## capacitor at V = 0 (film: wurtzite Al0.67Sc0.33N (0001), both electrodes: TiN (111) with Ti termination), 8 cation planes thick, ordered alloy with zigzag chains of the rarer cation, rock-salt TiN strained to fit the film, single domain, with Si in place of all the outermost cations at its top interface, polarized toward the top interface, at the interface that the polarization points away from
r2SCAN+rVV10 results
remark: not checked against measurements; the electrode is strained by up to 5.6%
areal density of contacts between nitrogen in the film and titanium in the electrode: 25.3 per nm²
shortest distance from a film nitrogen atom to an electrode titanium atom: 2.21 Å
average N(film)–Ti(electrode) bond length: 2.30 Å
areal density of contacts between aluminum in the film and titanium in the electrode: 14.5 per nm²
shortest distance from a film aluminum atom to an electrode titanium atom: 2.64 Å
average Al(film)–Ti(electrode) bond length: 2.88 Å